Calculated properties

formula  symmetry  method  result
Ga₂Se₄Sn  No. 66  r2SCAN+rVV10  number of electrons in occupied 4p states per Se atom 4.5; normalized first moment of the occupied Se 4p projected density of states about the VBM -2.52 eV
In₃Ir₂PtY₃  No. 189  r²SCAN  number of electrons in occupied 4d states per Y atom 2.0; Y 4d-band center vs. EF (occupied states) -2.58 eV; number of electrons in occupied 5d states per Ir atom 8.2; Ir 5d-band center vs. EF (occupied states) -2.34 eV; number of electrons in occupied 5d states per Pt atom 9.0; Pt 5d-band center vs. EF (occupied states) -3.52 eV
Ba2Ni4Ga3Ge  P-4m2  r²SCAN  number of electrons in occupied 5p states per Ba atom 5.9; Ba 5p-band center vs. EF (occupied states) -13.27 eV; number of electrons in occupied 3d states per Ni atom 8.9; Ni 3d-band center vs. EF (occupied states) -1.68 eV; number of electrons in occupied 4s states per Ga atom 1.5; Ga 4s-band center vs. EF (occupied states) -6.28 eV
C6H4CuN2O10  C2/c  r2SCAN+U+rVV10  number of electrons in occupied 3d states per Cu atom 9.2; normalized first moment of the occupied Cu 3d projected density of states about the VBM -3.28 eV; number of electrons in occupied 2p states per C atom 2.2; normalized first moment of the occupied C 2p projected density of states about the VBM -5.62 eV; number of electrons in occupied 2p states per O atom 4.6; normalized first moment of the occupied O 2p projected density of states about the VBM -3.87 eV
La₆S₅  No. 12  r2SCAN+rVV10  number of electrons in occupied 5d states per La atom 2.1; number of electrons in occupied 4f states per La atom 0.2; La 4f-band center vs. EF (occupied states) -2.49 eV; number of electrons in occupied 3p states per S atom 4.4; S 3p-band center vs. EF (occupied states) -4.63 eV
BiCs₃O₆Sb₂  No. 164  r²SCAN  number of electrons in occupied 5p states per Cs atom 5.9; normalized first moment of the occupied Cs 5p projected density of states about the VBM -7.96 eV; number of electrons in occupied 6s states per Bi atom 1.8; normalized first moment of the occupied Bi 6s projected density of states about the VBM -8.86 eV; number of electrons in occupied 6p states per Bi atom 1.3; normalized first moment of the occupied Bi 6p projected density of states about the VBM -4.71 eV
PtCuAuIn  I-4m2  r²SCAN  number of electrons in occupied 5d states per Pt atom 9.1; Pt 5d-band center vs. EF (occupied states) -3.38 eV; number of electrons in occupied 3d states per Cu atom 9.8; Cu 3d-band center vs. EF (occupied states) -2.78 eV; number of electrons in occupied 5d states per Au atom 9.6; Au 5d-band center vs. EF (occupied states) -5.34 eV
Ni₆P₂Sb₄Sr₃  No. 71  r²SCAN  number of electrons in occupied 3p states per P atom 3.9; P 3p-band center vs. EF (occupied states) -4.75 eV
GeHfS  No. 129  r²SCAN  number of electrons in occupied 5d states per Hf atom 2.9; number of electrons in occupied 4s states per Ge atom 1.3; Ge 4s-band center vs. EF (occupied states) -9.57 eV; number of electrons in occupied 4p states per Ge atom 2.8; number of electrons in occupied 3p states per S atom 4.6; S 3p-band center vs. EF (occupied states) -5.15 eV
Ag₂Br₆HgSn  No. 146  r2SCAN+rVV10  number of electrons in occupied 5p states per Sn atom 1.5; number of electrons in occupied 4p states per Br atom 5.5; normalized first moment of the occupied Br 4p projected density of states about the VBM -2.69 eV
usovite-type Ba₂CaF₁₄Fe₂Mn  -  r2SCAN+U  number of electrons in occupied 5p states per Ba atom 6.0; normalized first moment of the occupied Ba 5p projected density of states about the VBM -11.36 eV; number of electrons in occupied 3d states per Mn atom 5.1; normalized first moment of the occupied Mn 3d projected density of states about the VBM -1.90 eV; number of electrons in occupied 3d states per Fe atom 5.5; normalized first moment of the occupied Fe 3d projected density of states about the VBM -7.17 eV
LaNiSi₃  No. 65  r²SCAN  number of electrons in occupied 5d states per La atom 2.5; La 5d-band center vs. EF (occupied states) -2.81 eV; number of electrons in occupied 4f states per La atom 0.2; La 4f-band center vs. EF (occupied states) -2.06 eV; number of electrons in occupied 3d states per Ni atom 8.9; Ni 3d-band center vs. EF (occupied states) -2.41 eV
C₆H₃Br₃N₂  No. 29  r2SCAN+rVV10  number of electrons in occupied 4p states per Br atom 4.9; normalized first moment of the occupied Br 4p projected density of states about the VBM -2.99 eV
I₆LaPu₂  No. 12  r2SCAN+rVV10  number of electrons in occupied 5d states per La atom 2.0; number of electrons in occupied 4f states per La atom 0.2; La 4f-band center vs. EF (occupied states) -3.00 eV; number of electrons in occupied 6d states per Pu atom 2.0; number of electrons in occupied 5f states per Pu atom 5.6; Pu 5f-band center vs. EF (occupied states) -0.95 eV
Mn2Pd3CuIn2  R3m  r²SCAN  number of electrons in occupied 5s states per In atom 1.2; In 5s-band center vs. EF (occupied states) -6.48 eV; number of electrons in occupied 5p states per In atom 2.6; In 5p-band center vs. EF (occupied states) -3.37 eV
AlCu₂Hf₂InPd₂  No. 115  r²SCAN  number of electrons in occupied 5d states per Hf atom 3.1; Hf 5d-band center vs. EF (occupied states) -2.68 eV; number of electrons in occupied 4d states per Pd atom 9.2; Pd 4d-band center vs. EF (occupied states) -3.89 eV; number of electrons in occupied 3d states per Cu atom 9.7; Cu 3d-band center vs. EF (occupied states) -3.41 eV
Ti2Co2CuAl5  P4/mbm  r²SCAN  number of electrons in occupied 3p states per Al atom 2.5; Al 3p-band center vs. EF (occupied states) -3.85 eV
Rb2CuTaTe4  Fddd  r2SCAN+rVV10  number of electrons in occupied 5s states per Te atom 1.8; normalized first moment of the occupied Te 5s projected density of states about the VBM -10.92 eV; number of electrons in occupied 5p states per Te atom 4.6; normalized first moment of the occupied Te 5p projected density of states about the VBM -2.43 eV
Br₂Fe₂I₆Mn  No. 147  r2SCAN+U+rVV10  number of electrons in occupied 3d states per Mn atom 5.3; normalized first moment of the occupied Mn 3d projected density of states about the VBM -3.87 eV; number of electrons in occupied 3d states per Fe atom 6.1; normalized first moment of the occupied Fe 3d projected density of states about the VBM -5.55 eV; number of electrons in occupied 5p states per I atom 5.4; normalized first moment of the occupied I 5p projected density of states about the VBM -1.66 eV
Y10Bi3Sb3  P-62m  r2SCAN+rVV10  number of electrons in occupied 5s states per Sb atom 1.5; Sb 5s-band center vs. EF (occupied states) -9.98 eV; number of electrons in occupied 5p states per Sb atom 3.7; Sb 5p-band center vs. EF (occupied states) -3.28 eV
Cr₅MoRh₆  No. 10  r²SCAN  number of electrons in occupied 4d states per Mo atom 5.1; Mo 4d-band center vs. EF (occupied states) -2.97 eV; number of electrons in occupied 3d states per Cr atom 4.9; Cr 3d-band center vs. EF (occupied states) -1.96 eV; number of electrons in occupied 4d states per Rh atom 8.3; Rh 4d-band center vs. EF (occupied states) -2.93 eV
Li₂NiNpO₆  No. 1  r2SCAN+U  number of electrons in occupied 3d states per Ni atom 8.0; normalized first moment of the occupied Ni 3d projected density of states about the VBM -3.50 eV; number of electrons in occupied 6d states per Np atom 1.8; normalized first moment of the occupied Np 6d projected density of states about the VBM -3.90 eV; number of electrons in occupied 5f states per Np atom 3.5; normalized first moment of the occupied Np 5f projected density of states about the VBM -2.41 eV
GaTi₂Zn₃  No. 25  r²SCAN  number of electrons in occupied 4p states per Ga atom 3.0; Ga 4p-band center vs. EF (occupied states) -3.32 eV
C₁₀H₁₄Cl₄CoN₄  No. 15  r2SCAN+rVV10  number of electrons in occupied 3d states per Co atom 7.3; normalized first moment of the occupied Co 3d projected density of states about the VBM -2.08 eV; number of electrons in occupied 2p states per C atom 2.5; normalized first moment of the occupied C 2p projected density of states about the VBM -5.57 eV; number of electrons in occupied 2p states per N atom 3.4; normalized first moment of the occupied N 2p projected density of states about the VBM -6.40 eV